Computed values

According to r2SCAN molecular dynamics, one impact of a neutral 25 eV Ar atom on chlorinated monoclinic-phase HfO2(-111), 2.3 nm⁻² terminal Cl plus 6.9 nm⁻² bridging Cl (normal incidence, aimed at a point 0.1 Å from the middle of the widest gap between the top atoms, trajectory passing 0.14 Å from O 0.6 Å below the top and 1.89 Å from Hf 0.1 Å below the top, slab at 0 K) (remark: not checked against measurements; the total energy wasn't well conserved; one trajectory, not a mean) has a kinetic energy of the reflected Ar of 2.24 eV and a share of its energy that the reflected Ar keeps of 9.0 %.
At the r2SCAN molecular dynamics level, one impact of a neutral 15 eV Ar atom on (110) face of tungsten, initially clean, with 14.2 O per nm² added (incident along the normal, aimed at a point 0.1 Å from the middle of the widest gap between the top atoms, on a line that passes 1.47 Å from O 1.2 Å above the top and 1.59 Å from O 1.2 Å above the top, slab at 0 K) (remark: not checked against measurements; one trajectory, not a mean) shows a kinetic energy of the reflected Ar of 6.31 eV, a share of its energy that the reflected Ar keeps of 42.1 %, an exit angle of the reflected Ar (from the normal) of 14 degrees and a scattering angle of the reflected Ar (from its incident direction) of 166 degrees.
At the r2SCAN molecular dynamics level, one impact of a neutral 50 eV Ar atom on Si(100)-(2×1), with one H on each dimer atom (incident at 75° from the normal, on a line that passes 1.61 Å from H 1.4 Å above the top and 0.75 Å from H 1.4 Å above the top, slab at 0 K) (remark: not checked against measurements; one trajectory, not a mean) shows a kinetic energy of the reflected Ar of 35.86 eV, a share of its energy that the reflected Ar keeps of 71.7 %, an exit angle of the reflected Ar (from the normal) of 74 degrees and a scattering angle of the reflected Ar (from its incident direction) of 31 degrees.